Task: estimate the r2SCAN meta-GGA result for Pd₆SrAs₂ (P4/mmm, No. 123).
Answer: states at the Fermi level per eV per atom of its element (Sr 4d) 0.36, states at the Fermi level per eV per atom of its element (Pd 4d) 0.54, states at the Fermi level per eV per atom of its element (As 4s) 0.065 and states at the Fermi level per eV per atom of its element (As 4p) 0.57

Task: estimate the r2SCAN meta-GGA result for La2NiGa4Sn2 (I4/mmm).
Answer: states at the Fermi level per eV per atom of its element (Sn 5p) 0.27

Q: What does r2SCAN meta-GGA give for PtNi₂Nb₂ (P4/mbm, No. 127)?
A: The states at the Fermi level per eV per atom of its element (Nb 4d) is 0.90, the states at the Fermi level per eV per atom of its element (Ni 3d) is 0.42 and the states at the Fermi level per eV per atom of its element (Pt 5d) is 0.29.

Q: What does r2SCAN meta-GGA give for Y2Nb4Ga3C3 (C2/c)?
A: The states at the Fermi level per eV per atom of its element (Y 4d) is 0.60, the states at the Fermi level per eV per atom of its element (Nb 4d) is 0.73, the states at the Fermi level per eV per atom of its element (Ga 4s) is 0.037, the states at the Fermi level per eV per atom of its element (Ga 4p) is 0.18 and the states at the Fermi level per eV per atom of its element (C 2p) is 0.083.